Simulation summary

We ran PBE on AuCoAs2 [P-3m1] ((10-10) in-plane biaxial strain of +3%) and found that its lattice constant c is 5.491 Å, its density is 9.635 g/cm³, its mean distance to the nearest neighbour is 2.489 Å, its shortest distance from Co to its first shell of neighbours is 2.403 Å and its longest distance from Co to its first shell of neighbours is 2.745 Å.
We ran PBEsol on Mg2AsI [P3m1] and found that its volume is 26.4 Å³ per atom.
We ran LDA on YAsSe2Te2 [P-6m2] and found that its calculated band gap is 0.00 eV.
We ran PBE on FePtLiNi [Pmmm] and found that its volume is 12.6 Å³ per atom.
When Ir2ZnB2 [I4/mmm] (-3.6% biaxial strain in the (001) plane) is calculated with PET-OMAD-S+D3(BJ) (machine-learned potential), the energy relative to the unstrained cell is 27.77 meV/atom and the mean in-plane stress, positive in tension is -11.52 GPa.
We ran RPBE on CdHgTe2 [P-4m2] and found that its energy of formation is -0.29 eV per atom.
We ran PET-OMat-S (machine-learned potential) on BiMn2SbO6 [R3] ((0001) in-plane biaxial strain of +2.25%) and found that its energy relative to the unstrained cell is 9.119 meV/atom and its mean in-plane stress, positive in tension is 4.715 GPa.
We ran LDA on a two-dimensional structure of Ga4Te2SeS (remark: doubtful) and found that its electron affinity is 4.19 eV.
When LaHf2Zr [Pmm2] is calculated with PET-OMat-S (machine-learned potential), the bulk modulus is 64 GPa.
We ran PET-OMat-S (machine-learned potential) on Ga2In3BN6 [Cm] and found that its lowest optical phonon at the zone centre (negative if imaginary) is -426.9 cm⁻¹.
When CdZn2 [P6/mmm] is calculated with PET-OMAD-S (machine-learned potential), the volume is 16.8 Å³ per atom.
When Ga2NAs [P-4m2] (shear strain of +1.5% between the [001] and [110] directions) is calculated with PBE+D4, the energy relative to the unstrained cell is 0.471 meV/atom and the shear stress is 0.850 GPa.
We ran r2SCAN on HfW [Cmmm] and found that its volume is 18.2 Å³ per atom.
We ran EAM (force field) on Ni3Cu5 [P2/m] ((010) in-plane biaxial strain of +0.75%) and found that its energy relative to the unstrained cell is 1.142 meV/atom and its mean in-plane stress, positive in tension is 2.081 GPa.
We ran PBE on Ba2CaHf3O9 [Amm2] and found that its volume is 14.5 Å³ per atom.
We ran r2SCAN+rVV10 on Al3B4N7 [Cm] (at 2 GPa) and found that its calculated band gap is 3.27 eV.